First-principles data

Calculations on MgHg2S3 (P-3m1, #164) with SCAN+rVV10 (remark: doubtful: the average over energy may be far from the value at the Fermi level itself, and can even change the other way) yield a density of states within about 0.2 eV of the Fermi level of 0.299 states/eV per atom.
With PBEsol, we obtain for LuAsO3 (R3m, #160) a volume of 16.3 Å³/atom.